{"formula": "Ga4SeS3", "sg": "Cm", "case": "sheet, 3 monolayers", "xc": "PBE+D3(BJ)", "electron effective mass [m_0]": 0.19}
{"formula": "Sn3Ge5S4Se4", "sg": "Pm", "case": "sheet, 1 layer thick", "xc": "rev-vdW-DF2", "electron effective mass [m_0]": 0.22}
{"formula": "Pb2Ge2SSeTe2", "sg": "Pmm2", "xc": "rev-vdW-DF2", "remark": "doubtful: the gap is so narrow that the bands may be inverted", "electron effective mass [m_0]": 0.15}
{"formula": "SnGeSi2O8", "sg": "P1", "xc": "LDA", "electron effective mass [m_0]": 0.65}
{"formula": "SnGe3O8", "sg": "C2/m", "xc": "LDA", "electron effective mass [m_0]": 0.20}
{"formula": "LaLuZr2O7", "sg": "Imma", "xc": "PW91", "electron effective mass [m_0]": 0.66}
{"formula": "Sn2GeZnO4", "sg": "Pm", "xc": "mBJ", "electron effective mass [m_0]": 0.63}
{"formula": "SnSi3O8", "sg": "C2", "xc": "PBEsol", "electron effective mass [m_0]": 0.75}
{"formula": "MgSn2Br6", "sg": "P-31m", "xc": "LDA", "electron effective mass [m_0]": 0.32}
{"formula": "Zn3CdTe2Se2", "sg": "Cmm2", "xc": "optB88-vdW", "electron effective mass [m_0]": 0.07}
{"formula": "Al5PAs3Sb", "sg": "Imm2", "xc": "PBE", "electron effective mass [m_0]": 0.21}
{"formula": "HfThSi2O8", "sg": "I-4m2", "xc": "r2SCAN", "electron effective mass [m_0]": 1.87}
{"formula": "W2MoS3Se3", "sg": "Cm", "xc": "PBE", "remark": "doubtful", "electron effective mass [m_0]": 0.56}
{"formula": "GaAlAsSb", "sg": "R3m", "xc": "r2SCAN", "electron effective mass [m_0]": 0.10}
{"formula": "SiS2", "sg": "P21/c", "xc": "LDA", "electron effective mass [m_0]": 0.54}
{"formula": "MgCdZn2Sn2O8", "sg": "C2/m", "xc": "PBEsol", "electron effective mass [m_0]": 0.19}
{"formula": "PbSe", "sg": "Cmcm", "case": "sheet, 2 layers", "xc": "optB88-vdW", "remark": "doubtful: the k-points may have missed a band edge, or a crossing of bands", "electron effective mass [m_0]": 0.16}
{"formula": "K2MgZnF6", "sg": "Fm-3m", "xc": "PBE+D3(BJ)", "electron effective mass [m_0]": 0.53}
{"formula": "Sb2O2BrI", "sg": "P4mm", "case": "sheet, 2 monolayers", "xc": "LDA", "electron effective mass [m_0]": 0.23}
{"formula": "WMo2S2Se4", "sg": "Cm", "xc": "PBE+D3(BJ)", "remark": "doubtful", "electron effective mass [m_0]": 0.57}
{"formula": "CaSeO3", "sg": "Pnma", "xc": "PBE", "electron effective mass [m_0]": 1.67}
{"formula": "Ti2GeO6", "sg": "C2", "xc": "PBE+U", "electron effective mass [m_0]": 1.99}
{"formula": "LaY3Ta2Nb2O16", "sg": "C2", "xc": "PBEsol", "electron effective mass [m_0]": 3.16}
{"formula": "BaSrZrTiO6", "sg": "Pmm2", "xc": "LDA+U", "electron effective mass [m_0]": 0.62}
{"formula": "Mg2ClBr3", "sg": "P2/m", "xc": "PBE+D3", "electron effective mass [m_0]": 0.30}
{"formula": "MgCdZn2Te4", "sg": "Cm", "xc": "PBEsol", "electron effective mass [m_0]": 0.10}
{"formula": "α-GeS", "case": "sheet, 2 monolayers", "xc": "rev-vdW-DF2", "electron effective mass [m_0]": 1.33}
{"formula": "LaY5Nb2O14", "sg": "C2/m", "xc": "WC", "remark": "doubtful", "electron effective mass [m_0]": 1.74}
{"formula": "SiGeS2Se2", "sg": "P1", "xc": "PBEsol", "electron effective mass [m_0]": 0.51}
{"formula": "Sb2Te3", "sg": "R-3m", "case": "sheet, 1 layer thick", "xc": "PBE+D3(BJ)", "electron effective mass [m_0]": 0.10}
{"formula": "KLiNb2O6", "sg": "R3", "xc": "PBEsol", "electron effective mass [m_0]": 0.99}
{"formula": "Ti2SnSiO8", "sg": "I-4m2", "xc": "mBJ", "electron effective mass [m_0]": 3.39}